crystal	space group	theory	result
BaTl2Te2	#166	optB86b-vdW	crystal density 6.93 g/cm^3; ΔE vs. competing phases 19 meV atom⁻¹
Y8CrNi8Bi7	F-43m	r²SCAN	crystal density 8.37 g/cm^3; ΔE vs. competing phases 128 meV atom⁻¹; energy of cohesion 4.34 eV per atom; total density of states (TDOS) at EF 0.18 per eV per atom